Relaxed structures from a DFT study of an adatom of W on free-standing monolayer WS2 (2H) under 4% biaxial tension

They can include metastable forms and reference structures, such as a clean host or a free molecule. Learned potentials proposed many of the starting structures, and made any amorphous part.

A slab (S72W37, charge +1, net moment 1 μB), relaxed in HSE06:
109
Lattice="19.7116 0 0 -9.8558 17.0708 0 0 0 19" pbc="T T F"
S 0.01 1.942 7.096
S 3.291 1.915 7.095
S 6.575 1.904 7.094
S 9.852 1.904 7.094
S 13.136 1.915 7.096
S 16.417 1.941 7.097
S -1.643 4.744 7.119
S 1.66 4.729 7.124
S 14.767 4.729 7.124
S 4.935 4.754 7.111
S 8.213 4.756 7.107
S 11.492 4.754 7.111
S -3.29 7.573 7.118
S 0.005 7.573 7.118
S 3.294 7.587 7.119
S 6.576 7.6 7.121
S 9.851 7.6 7.121
S 13.133 7.587 7.119
S -4.931 10.418 7.111
S -1.643 10.413 7.106
S 1.646 10.418 7.111
S 4.942 10.442 7.125
S 8.213 10.45 7.133
S 11.484 10.441 7.125
S -6.569 13.257 7.105
S -3.282 13.259 7.094
S -0.004 13.259 7.093
S 3.284 13.257 7.105
S -8.155 16.062 7.053
S -4.904 16.11 7.081
S -1.643 16.114 7.085
S 1.619 16.11 7.081
S 4.87 16.062 7.053
S 8.213 16.134 7.136
S 6.622 13.312 7.157
S 9.805 13.312 7.157
W 0.086 0.027 8.552
W 16.341 0.027 8.553
W 1.662 2.831 8.638
W 4.938 2.848 8.619
W 11.489 2.848 8.62
W 14.766 2.831 8.639
W -1.642 2.855 8.635
W 8.213 2.85 8.616
W 0.006 5.679 8.639
W 3.296 5.691 8.638
W 6.575 5.697 8.632
W 9.852 5.697 8.632
W 13.131 5.691 8.639
W 16.421 5.679 8.639
W -1.643 8.522 8.631
W 1.646 8.527 8.634
W 4.933 8.541 8.639
W 8.213 8.546 8.644
W 11.494 8.541 8.64
W 14.781 8.527 8.635
W -6.568 11.374 8.632
W -3.283 11.369 8.622
W -0.002 11.369 8.622
W 3.283 11.374 8.632
W -8.201 14.221 8.627
W -4.918 14.216 8.609
W -1.643 14.217 8.609
W 1.633 14.216 8.609
W 4.915 14.221 8.627
W -6.544 17.067 8.588
W -3.276 17.068 8.605
W -0.009 17.068 8.605
W 3.259 17.067 8.588
W 6.577 11.395 8.653
W 9.85 11.395 8.653
W 8.213 14.301 8.713
S 3.314 1.877 10.133
S 6.579 1.891 10.13
S 9.848 1.891 10.13
S 13.113 1.877 10.133
S 4.939 4.739 10.149
S 8.213 4.74 10.146
S 11.488 4.739 10.149
S -4.922 10.427 10.148
S -1.643 10.424 10.143
S 1.637 10.427 10.147
S -6.553 13.274 10.14
S -3.28 13.272 10.132
S -0.005 13.272 10.132
S 3.268 13.274 10.14
S -8.171 16.123 10.106
S -4.915 16.119 10.119
S -1.643 16.116 10.125
S 1.63 16.119 10.119
S 4.885 16.122 10.106
S -0.041 1.887 10.211
S 16.469 1.886 10.212
S -1.642 4.747 10.156
S 1.658 4.733 10.153
S 14.769 4.733 10.153
S -3.288 7.579 10.152
S 0.003 7.579 10.152
S 3.291 7.589 10.155
S 6.572 7.59 10.157
S 9.854 7.59 10.158
S 13.136 7.588 10.156
S 4.925 10.438 10.158
S 8.213 10.44 10.171
S 11.502 10.438 10.159
S 6.551 13.299 10.167
S 9.875 13.299 10.167
W 8.215 17.067 10.504
S 8.217 15.52 11.947

A slab (S72W37, charge +2), relaxed in HSE06:
109
Lattice="19.7116 0 0 -9.8558 17.0708 0 0 0 19" pbc="T T F"
S 6.576 1.91 7.35
S 9.852 1.91 7.35
S -3.28 13.269 7.349
S -0.004 13.269 7.349
S -8.164 16.063 7.347
S -4.906 16.119 7.346
S -1.642 16.124 7.342
S 1.622 16.119 7.346
S 4.879 16.063 7.347
S 3.291 1.919 7.358
S 13.136 1.919 7.358
S 0.014 1.953 7.356
S 16.413 1.953 7.356
S 1.663 4.736 7.373
S 14.764 4.736 7.373
S -1.642 4.76 7.363
S 4.936 4.757 7.362
S 8.214 4.759 7.359
S 11.491 4.757 7.362
S -3.29 7.582 7.362
S 0.006 7.582 7.362
S 3.294 7.592 7.367
S 6.578 7.604 7.374
S 9.85 7.604 7.374
S 13.133 7.592 7.367
S -4.929 10.426 7.364
S -1.642 10.423 7.354
S 1.644 10.426 7.364
S 4.938 10.446 7.39
S 11.489 10.446 7.39
S 8.214 10.462 7.406
S -6.563 13.264 7.374
S 3.278 13.264 7.375
S 6.634 13.336 7.512
S 9.793 13.337 7.512
S 8.214 16.094 7.464
W 0.078 0.056 8.831
W 16.349 0.056 8.831
W 3.314 0.006 8.86
W 6.582 0.006 8.864
W 9.845 0.006 8.864
W 13.114 0.006 8.86
W 1.665 2.848 8.899
W 14.763 2.848 8.899
W -1.642 2.881 8.886
W 4.939 2.856 8.877
W 8.214 2.857 8.871
W 11.488 2.856 8.877
W 0.007 5.69 8.886
W 3.297 5.698 8.889
W 6.576 5.7 8.885
W 9.852 5.7 8.885
W 13.13 5.698 8.889
W 16.421 5.69 8.886
W -1.642 8.531 8.878
W 1.645 8.532 8.884
W 4.929 8.537 8.894
W 8.214 8.547 8.905
W 11.499 8.537 8.894
W 14.782 8.532 8.884
W -6.556 11.375 8.895
W -3.28 11.375 8.875
W -0.005 11.375 8.875
W 3.272 11.375 8.895
W 6.563 11.376 8.935
W 9.865 11.376 8.935
W -8.165 14.217 8.925
W -4.909 14.223 8.874
W -1.642 14.226 8.865
W 1.624 14.223 8.874
W 4.881 14.217 8.925
W 8.214 14.322 9.147
S 3.319 1.893 10.395
S 6.581 1.901 10.388
S 9.846 1.901 10.388
S 13.109 1.893 10.395
S 4.94 4.747 10.404
S 8.214 4.745 10.401
S 11.487 4.747 10.404
S -1.642 4.771 10.407
S 1.659 4.753 10.405
S 14.768 4.753 10.405
S -3.286 7.588 10.4
S 0.001 7.588 10.4
S 3.286 7.59 10.409
S 6.57 7.587 10.414
S 9.857 7.587 10.414
S 13.141 7.59 10.409
S -4.911 10.425 10.404
S -1.642 10.427 10.395
S 1.627 10.425 10.404
S 4.903 10.417 10.425
S 8.214 10.423 10.449
S 11.524 10.417 10.425
S -6.514 13.267 10.419
S -3.27 13.275 10.391
S -0.014 13.275 10.391
S 3.23 13.267 10.419
S -8.158 16.138 10.387
S -4.905 16.128 10.385
S -1.642 16.124 10.385
S 1.621 16.128 10.385
S 4.874 16.138 10.387
S -0.047 1.926 10.476
S 16.475 1.926 10.476
S 6.457 13.227 10.472
S 9.97 13.227 10.472
W 18.069 0.043 10.729
S 8.214 15.187 11.658

A slab (S72W37), relaxed in HSE06:
109
Lattice="19.7116 0 0 -9.8558 17.0708 0 0 0 19" pbc="T T F"
S -8.115 16.043 6.905
S 4.83 16.043 6.905
S 3.296 1.922 6.984
S 6.578 1.91 6.992
S 9.85 1.91 6.992
S 13.132 1.922 6.984
S 0.017 1.954 6.962
S 16.411 1.954 6.962
S -1.642 4.742 7.025
S 1.66 4.733 7.029
S 14.768 4.733 7.029
S 4.935 4.763 7.018
S 8.214 4.766 7.016
S 11.492 4.763 7.018
S -3.29 7.569 7.03
S 0.005 7.569 7.03
S 3.296 7.591 7.034
S 6.577 7.612 7.034
S 9.851 7.612 7.034
S 13.131 7.591 7.034
S -4.929 10.412 7.02
S -1.642 10.405 7.016
S 1.645 10.412 7.02
S 4.947 10.45 7.035
S 8.214 10.465 7.042
S 11.48 10.45 7.035
S -6.558 13.246 6.997
S -3.277 13.25 6.994
S -0.007 13.25 6.994
S 3.274 13.246 6.997
S 6.616 13.325 7.041
S 9.812 13.325 7.041
S -4.888 16.104 6.967
S -1.642 16.111 6.981
S 1.604 16.104 6.967
S 8.214 16.167 6.973
W 0.129 0.022 8.384
W 16.298 0.022 8.384
W 1.652 2.821 8.526
W 14.775 2.821 8.526
W 18.069 2.829 8.519
W 4.938 2.851 8.516
W 8.214 2.854 8.516
W 11.49 2.851 8.516
W 0.007 5.672 8.546
W 3.294 5.69 8.548
W 6.575 5.704 8.542
W 9.853 5.704 8.542
W 13.133 5.69 8.548
W 16.421 5.672 8.546
W -1.642 8.517 8.543
W 1.645 8.526 8.547
W 14.782 8.526 8.547
W -6.566 11.376 8.536
W -3.282 11.365 8.528
W -0.002 11.365 8.528
W 3.282 11.376 8.536
W -8.195 14.22 8.505
W -4.913 14.214 8.503
W -1.642 14.214 8.507
W 1.629 14.214 8.503
W 4.911 14.22 8.505
W -6.531 17.064 8.463
W -3.273 17.068 8.498
W -0.011 17.068 8.498
W 3.247 17.064 8.463
W 4.935 8.551 8.552
W 8.214 8.562 8.556
W 11.493 8.551 8.552
W 6.581 11.422 8.555
W 9.846 11.422 8.555
W 8.214 14.363 8.571
S 3.308 1.868 10.018
S 6.577 1.89 10.026
S 9.85 1.89 10.026
S 13.119 1.868 10.018
S -6.556 13.282 10.032
S -3.28 13.273 10.031
S -0.004 13.273 10.031
S 3.272 13.282 10.032
S -8.164 16.125 9.969
S -4.915 16.12 10.006
S -1.642 16.117 10.019
S 1.63 16.12 10.006
S 4.88 16.125 9.969
S -0.063 1.815 10.077
S 16.49 1.815 10.077
S -1.642 4.719 10.051
S 1.652 4.714 10.056
S 4.938 4.736 10.054
S 8.214 4.742 10.051
S 11.489 4.736 10.054
S 14.775 4.715 10.056
S -3.287 7.571 10.063
S 0.002 7.571 10.063
S 3.292 7.589 10.066
S 6.574 7.6 10.068
S 9.853 7.6 10.068
S 13.135 7.59 10.066
S -4.923 10.429 10.055
S -1.642 10.422 10.051
S 1.638 10.429 10.055
S 4.932 10.459 10.065
S 8.214 10.469 10.075
S 11.495 10.459 10.065
S 6.579 13.361 10.058
S 9.849 13.361 10.058
W 8.214 16.91 10.293
S 8.214 15.79 12.095

A slab (S72W37, charge +2), relaxed in rev-vdW-DF2:
109
Lattice="19.801 0 0 -9.9005 17.1482 0 0 0 19" pbc="T T F"
S 3.305 1.926 7.338
S 6.604 1.917 7.331
S 9.896 1.917 7.331
S 13.195 1.926 7.337
S 0.011 1.962 7.333
S 16.489 1.962 7.333
S -1.65 4.782 7.342
S 4.959 4.776 7.342
S 8.25 4.778 7.339
S 11.541 4.776 7.342
S -3.307 7.615 7.343
S 0.006 7.615 7.343
S 3.308 7.623 7.347
S 13.192 7.623 7.347
S -4.952 10.471 7.345
S -1.651 10.468 7.336
S 1.651 10.471 7.344
S -3.296 13.327 7.331
S -0.005 13.327 7.331
S -8.202 16.133 7.326
S 4.901 16.133 7.326
S -4.929 16.19 7.328
S -1.65 16.196 7.324
S 1.628 16.19 7.328
S 1.671 4.758 7.351
S 14.829 4.758 7.352
S 6.607 7.634 7.353
S 9.893 7.634 7.354
S 4.959 10.489 7.369
S 8.25 10.502 7.384
S 11.541 10.489 7.369
S -6.594 13.322 7.356
S 3.293 13.322 7.356
S 8.25 16.167 7.443
S 6.665 13.393 7.492
S 9.835 13.393 7.492
W 0.08 0.057 8.821
W 16.42 0.057 8.821
W 3.326 0.004 8.855
W 6.61 0.005 8.862
W 9.89 0.005 8.862
W 13.175 0.004 8.855
W -1.651 2.892 8.88
W 1.669 2.86 8.893
W 4.961 2.868 8.873
W 8.25 2.868 8.868
W 11.539 2.868 8.873
W 14.831 2.86 8.893
W 0.008 5.714 8.881
W 3.313 5.722 8.884
W 6.605 5.723 8.881
W 9.895 5.723 8.881
W 13.187 5.722 8.884
W 16.492 5.714 8.881
W -1.65 8.567 8.875
W 1.653 8.568 8.88
W 4.952 8.572 8.89
W 8.25 8.58 8.9
W 11.549 8.572 8.89
W 14.848 8.568 8.88
W -6.588 11.424 8.892
W -3.296 11.424 8.872
W -0.005 11.424 8.872
W 3.287 11.424 8.891
W 6.593 11.421 8.928
W 9.907 11.421 8.929
W -8.205 14.28 8.921
W -4.933 14.286 8.872
W -1.65 14.289 8.863
W 1.632 14.286 8.871
W 4.904 14.28 8.92
W 8.25 14.385 9.144
S 3.33 1.901 10.406
S 6.61 1.908 10.401
S 9.891 1.908 10.401
S 13.171 1.901 10.406
S -1.65 4.791 10.417
S 1.667 4.772 10.416
S 4.962 4.766 10.416
S 8.25 4.764 10.413
S 11.538 4.766 10.416
S 14.833 4.772 10.416
S -3.302 7.619 10.413
S 0.001 7.619 10.413
S 3.301 7.622 10.42
S 6.6 7.618 10.426
S 9.9 7.618 10.426
S 13.199 7.622 10.421
S -4.935 10.47 10.417
S -1.65 10.472 10.408
S 1.634 10.47 10.417
S 4.925 10.46 10.436
S 11.575 10.46 10.436
S -6.547 13.325 10.432
S -3.287 13.334 10.404
S -0.014 13.334 10.404
S 3.246 13.325 10.431
S -8.201 16.211 10.398
S -4.931 16.2 10.398
S -1.65 16.196 10.398
S 1.63 16.2 10.397
S 4.9 16.211 10.397
S -0.043 1.94 10.485
S 16.543 1.94 10.485
S 8.25 10.466 10.459
S 6.488 13.28 10.482
S 10.011 13.28 10.482
W 18.151 0.04 10.723
S 8.249 15.249 11.676

A slab (S72W37, charge +1, net moment 1 μB), relaxed in rev-vdW-DF2:
109
Lattice="19.801 0 0 -9.9005 17.1482 0 0 0 19" pbc="T T F"
S -8.059 16.085 7.688
S 4.997 4.771 7.833
S 1.68 4.851 7.85
S 6.631 7.604 7.826
S -0.017 7.666 7.846
S 3.306 7.658 7.804
S 8.267 10.435 7.833
S 1.616 10.499 7.828
S 4.921 10.457 7.804
S 3.253 13.33 7.846
S 6.539 13.268 7.85
S 6.635 1.91 7.874
S 9.946 1.908 7.903
S 3.326 1.966 7.854
S 0.031 2.15 7.851
S 8.3 4.748 7.867
S 11.6 4.735 7.917
S -1.648 4.809 7.916
S -3.315 7.626 7.894
S 9.939 7.586 7.867
S 13.221 7.581 7.903
S 11.564 10.447 7.874
S -4.965 10.477 7.884
S -1.683 10.501 7.863
S -6.615 13.317 7.876
S 9.861 13.285 7.854
S -3.33 13.355 7.88
S -0.035 13.355 7.862
S 8.054 16.047 7.851
S -4.94 16.219 7.876
S -1.655 16.209 7.884
S 1.638 16.206 7.894
S 4.911 16.171 7.916
S 13.282 1.917 7.96
S 14.881 4.688 7.96
S 16.605 1.845 8.094
W -0.001 0.001 8.83
W 3.353 5.782 9.349
W 4.959 8.569 9.344
W 6.57 11.354 9.349
W 6.6 0.013 9.416
W 9.892 0.001 9.429
W 3.291 0.061 9.368
W 4.982 2.884 9.39
W 8.278 2.86 9.416
W 1.729 2.986 9.422
W 6.634 5.716 9.375
W 9.929 5.7 9.42
W 0.024 5.798 9.405
W 8.267 8.545 9.375
W 11.562 8.55 9.416
W -4.956 8.581 9.429
W -1.655 8.606 9.402
W 1.653 8.604 9.361
W -3.322 11.447 9.412
W -0.023 11.445 9.386
W 3.275 11.415 9.361
W 9.894 11.392 9.39
W 13.189 11.426 9.416
W 4.891 14.228 9.405
W 8.179 14.158 9.422
W -4.981 14.308 9.409
W -1.674 14.301 9.411
W 1.62 14.279 9.402
W 11.493 14.268 9.368
W 11.584 2.845 9.465
W 14.92 2.818 9.537
W -3.296 5.74 9.451
W 13.229 5.693 9.465
W 3.281 17.133 9.451
W -1.528 2.999 9.564
W 6.539 16.971 9.564
S -8.528 16.356 10.706
S 3.336 1.946 10.926
S 6.612 1.923 10.942
S 4.98 4.798 10.905
S 8.262 4.768 10.94
S 1.751 4.923 10.913
S 6.605 7.619 10.898
S 9.902 7.61 10.94
S 0.023 7.692 10.928
S 3.323 7.664 10.889
S 4.925 10.439 10.889
S 8.235 10.437 10.905
S -1.66 10.505 10.937
S 1.638 10.486 10.906
S 11.541 10.46 10.942
S 6.513 13.17 10.913
S -0.027 13.333 10.936
S 3.25 13.283 10.928
S 9.883 13.287 10.926
S -6.652 13.362 10.925
S -3.332 13.356 10.945
S -4.997 16.229 10.925
W 18.974 0.478 10.994
S 9.904 1.9 10.971
S 13.221 1.878 11.018
S 11.561 4.758 10.986
S 14.885 4.759 11.018
S -1.629 4.93 10.999
S 13.207 7.621 10.971
S -3.296 7.666 10.961
S -4.962 10.495 10.956
S 4.817 16.094 10.999
S -1.669 16.198 10.956
S 1.614 16.17 10.961
S 16.707 1.787 11.129
S 0.185 2.55 11.311
S 7.785 15.713 11.312

A slab (S72W37), relaxed in rev-vdW-DF2:
109
Lattice="19.801 0 0 -9.9005 17.1482 0 0 0 19" pbc="T T F"
S -8.02 16.062 7.684
S 3.304 7.661 7.833
S 4.918 10.455 7.832
S 6.639 1.91 7.899
S 9.951 1.906 7.935
S 3.327 1.973 7.874
S 0.03 2.165 7.896
S 8.303 4.747 7.897
S 4.997 4.774 7.861
S 1.677 4.864 7.879
S -3.315 7.631 7.927
S 6.632 7.603 7.855
S 9.941 7.584 7.897
S 13.225 7.578 7.935
S -0.018 7.674 7.876
S 8.265 10.433 7.86
S 11.567 10.443 7.898
S -4.962 10.476 7.91
S -1.684 10.503 7.89
S 1.612 10.501 7.855
S -6.608 13.308 7.891
S 3.246 13.326 7.875
S 6.527 13.264 7.878
S 9.855 13.281 7.873
S -3.327 13.353 7.902
S -0.038 13.354 7.889
S 8.041 16.04 7.894
S -4.928 16.217 7.892
S -1.653 16.207 7.909
S 1.634 16.204 7.926
S 13.291 1.91 8.002
S 11.607 4.731 7.953
S 14.892 4.683 8.002
S -1.648 4.824 7.952
S 4.899 16.163 7.951
S 16.63 1.831 8.162
W -9.87 17.131 8.806
W 6.603 0.011 9.437
W 3.294 0.056 9.374
W 4.984 2.881 9.412
W 8.28 2.858 9.444
W 1.741 3.003 9.45
W 6.635 5.716 9.403
W 0.021 5.815 9.441
W 3.351 5.786 9.378
W 8.268 8.545 9.403
W 11.565 8.549 9.444
W -1.655 8.614 9.433
W 1.652 8.61 9.389
W 4.958 8.569 9.371
W -3.322 11.449 9.437
W -0.026 11.447 9.414
W 3.269 11.412 9.389
W 6.565 11.353 9.377
W 9.897 11.391 9.411
W 13.192 11.424 9.437
W 8.17 14.139 9.448
W 4.875 14.223 9.439
W -4.979 14.307 9.427
W -1.676 14.301 9.437
W 1.613 14.275 9.432
W 11.499 14.268 9.373
W 11.589 2.841 9.499
W 9.932 5.698 9.451
W 13.234 5.692 9.499
W -3.291 5.754 9.49
W -4.955 8.586 9.46
W -0.013 17.146 9.459
W 3.272 17.121 9.489
W 14.933 2.81 9.576
W -1.513 3.05 9.636
W 6.502 16.934 9.635
S -8.55 16.369 10.692
W 18.924 0.505 10.921
S 3.336 1.94 10.943
S 4.979 4.795 10.929
S 1.752 4.931 10.945
S 6.606 7.618 10.925
S 3.322 7.667 10.916
S 4.922 10.438 10.916
S 8.237 10.439 10.929
S 1.634 10.489 10.934
S 6.506 13.166 10.943
S 9.887 13.29 10.942
S -6.655 13.367 10.939
S -5.003 16.228 10.94
S 6.611 1.92 10.965
S 9.904 1.897 11
S 8.263 4.766 10.967
S 11.565 4.755 11.017
S 9.904 7.61 10.967
S 13.209 7.622 11.001
S -3.297 7.68 10.994
S 0.025 7.707 10.96
S -4.962 10.501 10.983
S -1.662 10.511 10.965
S 11.543 10.463 10.965
S -0.033 13.333 10.965
S 3.238 13.273 10.959
S -3.335 13.358 10.968
S -1.674 16.195 10.982
S 1.601 16.163 10.993
S 13.224 1.872 11.053
S 14.891 4.759 11.053
S -1.624 4.976 11.057
S 4.779 16.066 11.056
S 16.704 1.787 11.164
S 0.18 2.552 11.316
S 7.78 15.716 11.315

A slab (S72W37, charge -1, net moment 1 μB), relaxed in rev-vdW-DF2:
109
Lattice="19.801 0 0 -9.9005 17.1482 0 0 0 19" pbc="T T F"
S -7.975 16.037 7.658
S 3.303 7.657 7.842
S 4.921 10.46 7.842
S 6.634 1.908 7.905
S 9.947 1.905 7.942
S 3.313 1.964 7.886
S 0.01 2.134 7.943
S 8.298 4.748 7.905
S 4.989 4.77 7.87
S 1.665 4.851 7.897
S -3.313 7.636 7.934
S 6.628 7.605 7.864
S 9.937 7.588 7.905
S 13.224 7.581 7.942
S -0.017 7.673 7.885
S 8.264 10.443 7.87
S 11.566 10.449 7.905
S -4.955 10.474 7.913
S -1.677 10.501 7.894
S 1.615 10.499 7.862
S -6.585 13.294 7.889
S -3.312 13.344 7.901
S 3.247 13.327 7.885
S 6.532 13.28 7.897
S 9.857 13.297 7.886
S -0.033 13.35 7.894
S 8.057 16.073 7.943
S -4.905 16.204 7.889
S -1.648 16.203 7.913
S 1.63 16.199 7.934
S 13.282 1.902 8.015
S 11.604 4.732 7.961
S 14.895 4.694 8.015
S -1.651 4.834 7.96
S 4.888 16.161 7.96
S 16.618 1.837 8.167
W -9.802 17.091 8.881
W 3.311 0.021 9.367
W 6.61 0.005 9.441
W 4.976 2.875 9.417
W 8.274 2.857 9.45
W 6.628 5.716 9.41
W 3.346 5.781 9.388
W -1.654 8.618 9.44
W 1.653 8.61 9.397
W 4.956 8.57 9.379
W 8.265 8.55 9.41
W 11.563 8.554 9.45
W -3.314 11.447 9.44
W -0.022 11.445 9.419
W 3.27 11.412 9.397
W 6.567 11.36 9.388
W 9.899 11.401 9.417
W 13.201 11.422 9.441
W -4.959 14.295 9.425
W -1.67 14.295 9.44
W 1.61 14.272 9.44
W 11.538 14.27 9.367
W 11.583 2.841 9.505
W 1.718 2.994 9.467
W 9.929 5.7 9.456
W 13.232 5.696 9.505
W -3.285 5.768 9.503
W 0.012 5.818 9.454
W -4.953 8.591 9.464
W 4.869 14.229 9.454
W 8.167 14.163 9.467
W -0.016 17.142 9.464
W 3.262 17.109 9.503
W 14.924 2.816 9.585
W -1.549 3.084 9.656
W 6.455 16.947 9.656
S -8.471 16.323 10.725
W 18.885 0.529 10.901
S 3.328 1.916 10.939
S 4.973 4.788 10.935
S 6.603 7.62 10.931
S 3.321 7.664 10.923
S 4.924 10.44 10.923
S 8.24 10.448 10.935
S 1.636 10.488 10.941
S 9.905 13.308 10.939
S -6.634 13.359 10.941
S -4.986 16.214 10.941
S 6.606 1.916 10.968
S 9.898 1.897 11.004
S 8.258 4.767 10.971
S 11.562 4.757 11.02
S 1.744 4.926 10.954
S 9.902 7.613 10.971
S 13.207 7.628 11.004
S -3.297 7.692 11.003
S 0.025 7.712 10.968
S -4.956 10.502 10.986
S -1.658 10.512 10.971
S 11.544 10.469 10.968
S 6.506 13.175 10.954
S -0.032 13.328 10.971
S 3.234 13.27 10.968
S -3.325 13.352 10.971
S -1.672 16.19 10.986
S 1.591 16.157 11.003
S 13.213 1.871 11.059
S 14.887 4.77 11.059
S -1.629 5 11.083
S 4.756 16.059 11.083
S 16.656 1.816 11.152
S 0.151 2.564 11.342
S 7.755 15.735 11.342
